Simulation summary

GGA-PBEsol run on rammelsbergite (nickel diarsenide) [Pnnm], Co substitutional on Ni, 1 out of 8 finished: ΔE_sub = -0.2 eV
GGA-PBEsol run on PbSn3O4, Cu substitutional on Pb in a sheet, 1 out of 4 finished: ΔE_sub = 1.4 eV
r²SCAN+rVV10 run on CuGaSiO4 [Cc], Pb substitutional on Cu, 1 out of 6 finished: ΔE_sub = 0.4 eV
r²SCAN run on C15 ScNi2, Ta substitutional on Sc, 1 out of 8 (remark: doubtful: it includes the strain energy of another functional's geometry) finished: ΔE_sub = 1.1 eV
PET-MAD-S 1.6 (machine-learned potential) run on Al3PAs2 [Imm2], Ge substituting for As, 1 in 10 finished: ΔE_sub = 2.1 eV
GGA-PBEsol run on CdHgSSe [R3m], In substitutional on Hg, biaxially strained by -1.5% in the ordered crystal's own (0001) plane, 1 out of 7 finished: ΔE_sub = -0.4 eV
SevenNet-0+D3(BJ) (machine-learned potential) run on WMoSe2S2 [P3m1], As substitutional on Se (next to 3 W), 1 out of 8 finished: ΔE_sub = 0.9 eV
GGA-PBE run on Pb2SnS3 [P21/m], Cu substitutional on Pb (site 2 of 2), 1 out of 8 finished: ΔE_sub = 1.3 eV
optB88-vdW run on ordered Ge0.4Si0.6 [C2/m], In substitutional on Ge (next to 3 Ge and 1 Si), 1 out of 12 (remark: doubtful: it includes the strain energy of another functional's geometry) finished: ΔE_sub = 0.9 eV
LDA run on MgZnO2 [P-6m2], F substituting for O (next to 3 Mg and 2 Zn), 1 in 16 (remark: doubtful: it includes the strain energy of another functional's geometry) finished: ΔE_sub = 0.7 eV
PET-OMat-S (machine-learned potential) run on ZrWSe2Te2 [P3m1], Ga substituting for Zr, 1 in 4 (remark: doubtful: it includes the strain energy of another functional's geometry) finished: ΔE_sub = 1.8 eV
PET-OMAD-S (machine-learned potential) run on NbWSe2Te2 [P-6m2], Ta substitutional on W, 1 out of 4 (remark: doubtful: it includes the strain energy of another functional's geometry) finished: ΔE_sub = -0.7 eV
r²SCAN run on InAl3AsPSb2 [Pmm2], Si substituting for As, 1 in 4 (remark: doubtful) finished: ΔE_sub = 1.9 eV
GGA-PBE run on ordered In0.5Ga0.5P [R-3m], O substitutional on P, 1 out of 14 finished: ΔE_sub = -2.5 eV
GGA-PBEsol run on ordered Ga0.5Al1.5O3 [R3], Si substitutional on Al (site 1 of 3), 1 out of 12 finished: ΔE_sub = 3.9 eV
PET-OMAD-S (machine-learned potential) run on Li2IrGa [F-43m], Hg substitutional on Ga, 1 out of 8 finished: ΔE_sub = 1.3 eV